Computed values

Sr3LaPd4 (space group Im-3m), no spin | r2SCAN meta-GGA | modulus of rigidity 21.6 GPa | Young's modulus of elasticity 57.3 GPa
ErNb3C4 (space group R-3m) | r2SCAN meta-GGA | modulus of rigidity 189 GPa | Young's modulus of elasticity 458 GPa
hexagonal perovskite BaLa<sub>4</sub>Ti<sub>4</sub>O<sub>15</sub> | r2SCAN meta-GGA | modulus of rigidity 83 GPa | Young's modulus of elasticity 214 GPa
Na2RuONCl5 (space group Pmn21) | r2SCAN+rVV10 | modulus of rigidity 5.8 GPa | Young's modulus of elasticity 15.9 GPa
tetragonal lithium cyanamide (space group I4/mmm, #139) | r2SCAN meta-GGA | modulus of rigidity 15.5 GPa | Young's modulus of elasticity 42.3 GPa
hexagonal Na<sub>2</sub>CdSn (space group P6<sub>3</sub>/mmc, #194) | r2SCAN meta-GGA | modulus of rigidity 21 GPa | Young's modulus of elasticity 49 GPa
orthorhombic scandium fluoride (space group Pnma, #62) | r2SCAN meta-GGA | modulus of rigidity 56 GPa
rhombohedral PdZrSe<sub>2</sub>S<sub>2</sub> (space group R-3m, #166), no spin | r2SCAN+rVV10 | modulus of rigidity 19.2 GPa | Young's modulus of elasticity 49.3 GPa
rhombohedral MgV<sub>3</sub>N<sub>4</sub> (space group R-3m, #166) | r2SCAN meta-GGA | modulus of rigidity 137.8 GPa | Young's modulus of elasticity 348 GPa
cubic CaDyS<sub>2</sub> (space group Fd-3m, #227) | DFT (PBEsol) | modulus of rigidity 53 GPa | Young's modulus of elasticity 130 GPa
tetragonal Hf<sub>2</sub>Ni<sub>2</sub>GaBi (space group P-4m2, #115), no spin | r2SCAN meta-GGA | modulus of rigidity 78 GPa | Young's modulus of elasticity 197 GPa
cubic URe<sub>3</sub>C (space group Pm-3m, #221) | r2SCAN meta-GGA | modulus of rigidity 146 GPa | Young's modulus of elasticity 378 GPa
hexagonal Al<sub>5</sub>C<sub>3</sub>N (space group P6<sub>3</sub>mc, #186) | r2SCAN meta-GGA | modulus of rigidity 123.6 GPa | Young's modulus of elasticity 301 GPa
KTlO (space group F-43m) | r2SCAN+rVV10 | modulus of rigidity 10.7 GPa | Young's modulus of elasticity 27.5 GPa
geversite (platinum diantimonide) | r2SCAN meta-GGA | modulus of rigidity 71 GPa | Young's modulus of elasticity 177 GPa
scandium aluminate perovskite | r2SCAN meta-GGA | modulus of rigidity 132 GPa | Young's modulus of elasticity 331 GPa [experiment: shear modulus 140 GPa (perovskite, isotropic aggregate value)]